* Al₃AgCo (P3m1), at the lattice parameters of CoCuAl₃: GGA-PBEsol (ρλ)_c 24.61 10⁻¹⁶ Ω m²
* Be (P63/mmc): GGA-PBEsol (ρλ)_c 25.16 10⁻¹⁶ Ω m²
* Ag3Sb (P-3m1): GGA-PBEsol (ρλ)_c 11.75 10⁻¹⁶ Ω m²
* IrO2 (P42/mnm), at 6 GPa: GGA-PBEsol (ρλ)_c 15.28 10⁻¹⁶ Ω m²
* hexagonal close-packed Zr: PW91 (ρλ)_c 10.27 10⁻¹⁶ Ω m²
* rock-salt LaSb (Fm-3m), (001) plane strained biaxially by -1%: PBE+D3 (ρλ)_c 93.79 10⁻¹⁶ Ω m²
* NbWC (P4/nmm): r²SCAN (ρλ)_c 7.589 10⁻¹⁶ Ω m²
* hcp Re (P63/mmc), at 5 GPa: GGA-PBEsol (ρλ)_c 4.437 10⁻¹⁶ Ω m²
* MoWHfC₂ (R3m), at the lattice parameters of TiWMoC₂: r²SCAN (ρλ)_c 7.438 10⁻¹⁶ Ω m²
* AlB2-type HfB2 (P6/mmm), -2.4% uniaxial strain along [0001], other dimensions held: GGA-PBEsol (ρλ)_c 25.40 10⁻¹⁶ Ω m², ΔE vs. the undeformed cell 8.471 meV atom⁻¹, uniaxial stress (tension positive) -11.85 GPa
* AlB2-type TiB₂, (0001)-plane biaxial strain: +2%, cell clamped out of plane: GGA-PBEsol (ρλ)_c 27.15 10⁻¹⁶ Ω m², ΔE vs. the undeformed cell 14.94 meV atom⁻¹, mean in-plane normal stress in the tension-positive convention 13.68 GPa
* cubic Laves phase Ir₂Sr, (001) plane strained biaxially by -3%: GGA-PBEsol (ρλ)_c 22.05 10⁻¹⁶ Ω m², ΔE vs. the undeformed cell 22.19 meV atom⁻¹, mean in-plane normal stress in the tension-positive convention -6.776 GPa